Computed values

crystal & symmetry & case & method & result \\
\hline
LaPm2Si4 & Immm & (112) surface & r2SCAN & vacuum work function 3.49 eV \\
triclinic Ge2 Mn13 & P$\bar{1}$ & - & r2SCAN & magnetization M 0.00 Bohr magnetons per atom \\
rhombohedral I1 Pb2 Sb1(10$\bar{1}$7) surface & R$\bar{3}$m & - & r2SCAN+rVV10 & specific surface energy 0.37 J/m^2 \\
cubic perovskite BaZrO$_{3}$ & - & - & the study of doping limits (r2SCAN, against HSE06's band edges) & n-type Fermi-level pinning position below the conduction band edge -0.67 eV; Fermi-level limit for hole doping, measured upward from the top of the valence band 0.88 eV \\
orthorhombic La1 Mo1 O3 & Pnma & - & r2SCAN & ΔE$_{f}$ -2.81 eV atom⁻¹ \\
rhombohedral Be2 F8 K2 Pb1 & R$\bar{3}$m & - & r2SCAN+rVV10 & vertical energy gap from the conduction band edge to the next band up 1.14 eV; minimum energy spacing between the highest and second-highest valence bands near the band edge 0.85 eV; hole effective mass in the lightest direction 4.51 m0; effective hole mass m$_{h}$* along the direction of largest mass 7.24 m0; abs(E$_{v}$↑ − E$_{v}$↓) 0.00 eV; energy separation to the next band at the valence band maximum 1.00 eV \\
trigonal As2 Mg2 Sr1(20$\bar{2}$1) surface & P$\bar{3}$m1 & - & r2SCAN & specific surface energy 0.75 J/m^2 \\
monoclinic Ge2 Mn1 Se4 & C2/m & - & r2SCAN+U+rVV10 & density ρ 4.83 g/cm³; decomposition energy (negative if stable) 64 meV/atom \\
beta1-Mg$_{3}$In(10$\bar{1}$4) surface & - & - & r2SCAN & vacuum work function 3.83 eV \\
trigonal Co2 O6 Sb1(2$\bar{1}$$\bar{1}$2) surface & P$\bar{3}$1m & - & r2SCAN+rVV10 & specific surface energy 1.87 J/m^2 \\
trigonal Ag16 Ca7 In1 Te16 & P$\bar{3}$m1 & - & HSEsol & density ρ 6.50 g/cm³; decomposition energy (negative if stable) 18 meV/atom \\
monoclinic Al1 Hf7 N16 Sr8 & C2/m & - & r2SCANh & calculated energy gap 0.00 eV \\